Simulation summary

one-shot HSE06 on r²SCAN+rVV10 orbitals and geometries run on a free-standing (100) film of 12 cation layers cut from anatase (I41/amd) TiO2, bare (remark: not checked against measurements; one-shot gaps come out too wide in this compound; the k-mesh can miss a band edge) finished: EA (higher-vacuum-level surface) = 3.99 eV, electron affinity of the surface with the lower vacuum level = 3.97 eV, calculated electronic band gap (counting any surface states) = 4.08 eV
rev-vdW-DF2 run on CH₃NHCH₂ adsorption on Ni-terminated δ-Ni₂Si(100), axes ordered b < a < c finished: smallest bond length between C of the adsorbate and Ni of the surface = 1.98 Å, smallest bond length between N of the adsorbate and Ni of the surface = 2.01 Å, longest C-H bond length in the adsorbate = 1.11 Å, longest C-N bond length in the adsorbate = 1.49 Å, d(N–H) in the adsorbate = 1.03 Å
ωB97M(2)//PBE0-D3(BJ) run on the gas-phase reaction Mg(NEtMe)2 + NH3 → Mg(NH2)(NEtMe) + HNEtMe (remark: not checked against measurements; the saddle lies below the separated products; the reactants first form a complex; the barrier from the reactants' complex may be much higher) finished: one-step barrier height in enthalpy at 298 K with respect to the free reactants = -50.7 kJ/mol
PBE0-D3(BJ)/SMD//B3LYP-D4 run on Si(NH₂)₃-N(SiH₃)₂ + H₂SO₄ reaction in water (Si–N bond breaking, silicon nitride cluster model), 3 further explicit waters, etchant at 1 mol/L, its parts already together, associative path (remark: this method missed its lab check) finished: ΔG_RC relative to isolated reactants (T = 25 °C) = -40.1 kJ/mol, ΔG of TS1 for Si-O bond formation at 25 °C with respect to the separate reactants = -18.0 kJ/mol, ΔG for forming the first intermediate, an adduct, from the separate reactants at 25 °C = -45.8 kJ/mol, relative Gibbs energy of the adduct INT2 (25 °C, separated reactants as zero) = -93.1 kJ/mol, Gibbs free energy of TS3 (H transfer) relative to the separated reactants at 25 °C = -94.4 kJ/mol, Gibbs energy ΔG at 25 °C of the third intermediate (an adduct) referenced to infinitely separated reactants = -94.8 kJ/mol
PBEsol ΔSCF on r²SCAN geometries run on MIM capacitor with TiN(001) electrodes, amorphous HfO₂ and amorphous SiO₂ dielectrics and 1.7 added O per nm², O atom (bonded to 1 Ti at 1.96 Å and 2 Hf at 2.00 to 2.13 Å; 2.7 Å from the defect's centre; 1.9 Å into the amorphous HfO2 from the electrode's outer plane) at interstitial F (1.8 Å into the amorphous HfO2 from the electrode's outer plane) in a stack (remark: atoms' shifts narrowly missed their lab check; one small model of the interface; includes a wider rearrangement of the stack; the oxide's binding energies are probably too high) finished: O 1s core-level binding energy referenced to E_F and calibrated against one experimental peak = 530.50 eV
PBEsol on HSE06+D3(BJ) geometries run on a-Al₂O₃-coated SnO(001), model's 45 Sn atoms bonded to four O in the SnO in a stack (remark: atoms' shifts narrowly missed their lab check; one small model of the interface) finished: mean initial-state Sn 3d BE shift vs. the mean line inside the SnO = -0.01 eV, minimum initial-state Sn 3d core-level shift relative to the mean line inside the SnO = -0.17 eV, max. initial-state Sn 3d CLS (vs. SnO-interior average) = 0.13 eV
rev-vdW-DF2//r²SCAN+rVV10 run on NH₃ on fluorinated α-Al₂O₃(0001), terminal F density 5.1 nm⁻², bridging F density 5.1 nm⁻², coverage 0.73 per nm², intact (remark: not checked against measurements; a bond of the surface opens) finished: adsorption energy (negative if bound) = -1.55 eV
r²SCAN on r²SCAN+rVV10 geometries run on α-cristobalite SiO2(101) with 2.4 OSiMe3 and 2.4 OH per nm², O atom (bonded to C and Si of the surface; accepting an H bond from O) of reacted atomic O (turned into CH3O (with CH3 from the slab, on Si)), coverage 0.61 per nm² (remark: one of several forms of this termination; other products may be lower) finished: Bader effective charge of oxygen in the ground state = -1.39 e, q_Bader(O) with the core hole (hole charge included) = -0.79 e, ΔN_Bader of the adsorbate (core-hole state minus ground state, overestimates charge transfer) = 0.41
r²SCAN+rVV10 run on bare (0001) face of ruthenium, reaction Mo(cht)(CO)3 → C10H7MoO3* + H* (by C-H scission; Mo(cht)(CO)3 = tricarbonyl(cycloheptatriene)molybdenum), 1.01 nm² cell finished: C–H separation at the saddle point for the bond that breaks = 1.58 Å, TS imaginary frequency (lower bound) = 832 1/cm, ΔE_ZPE of the transition state with respect to the isolated reactants = -0.32 eV
rev-vdW-DF2//r²SCAN+rVV10 run on Cl-passivated Si(100)-2×1 with each dimer atom bonded to one Cl, reaction Mo(CO)6 → Mo(CO)5* + CO, 1.18 nm² cell (remark: r2SCAN+rVV10 missed its lab check on barriers) finished: energy barrier with respect to the adsorbed state = 1.55 eV, apparent barrier (transition state vs. separated reactants) = 1.28 eV
rev-vdW-DF2//r²SCAN+rVV10 run on bare (110) face of molybdenum, reaction [C5H7O2]* + Ru(tmm)(CO)3 → [C5H7O2]Ru(tmm)(CO)2* + CO (Ru(tmm)(CO)3 = tricarbonyl(trimethylenemethane)ruthenium) at a full inhibitor layer of acetylacetone (enol) (bound by Hacac → C5H7O2* + ½ H2; 3.3 per nm²), 1.54 nm² cell (remark: not checked against measurements; a higher saddle may lie on the way; an unconfirmed saddle) finished: apparent barrier (transition state vs. separated reactants) = 2.58 eV, energy barrier with respect to the adsorbed state = 3.02 eV
ωB97M-V//ωB97X-D3(BJ) run on gas-phase ion-pair formation e⁻ + AsCl2(NHMe) → AsCl(NHMe)⁺ + Cl⁻ + e⁻ (remark: not checked against measurements) finished: thermodynamic threshold energy at 0 K = 6.80 eV
RPBE//r²SCAN+rVV10 run on H-Ge(111) surface with each top Ge atom singly terminated, etch step (*Ge)3GeH + HF(g) → (*Ge)3GeF + H2(g) (HF replacing H), 1.25 nm² cell (remark: not checked against measurements) finished: adsorption energy E_ads before reaction (negative = exothermic) = 0.02 eV, energy of the separated products relative to the separated reactants = -0.33 eV, reaction energy from separated reactants to adsorbed products = -0.32 eV, desorption energy of the gas-phase product = 0.00 eV
ωB97M-V/C-PCM//B3LYP-D4 with no outer waters run on aqueous equilibrium [Cu(H2O)6]²⁺ + C10H12N2O8⁴⁻ ⇌ [Cu(C10H12N2O8)]²⁻ + 6 H2O, ligand, in any protonation state: ethylenediaminetetraacetate (remark: the same calculation in ωB97M-V/SMD missed its lab check) finished: log10 of the complex formation constant at 25 °C = 61.5
r²SCAN + T-matrix and Boltzmann transport run on wurtzite gallium(III) nitride (P6₃mc), Sr_Ga, charge -1, no free-carrier scattering, 1e20 defects/cm³, averaged over directions (remark: this method missed its lab check on dopants that give free carriers; the defect's scattering is probably a little low) finished: lattice thermal conductivity at room temperature with defect scattering from force-constant changes only = 104 W/(m·K)
r²SCAN+rVV10 run on ZrCl₄ adsorbed on the clean Si-Co-Si-terminated CoSi₂(111) surface, coverage 0.91 per nm², intact (remark: not checked against measurements; at best metastable, as a reacted form is lower in r2SCAN+rVV10) finished: adsorption energy (negative if bound) = -1.25 eV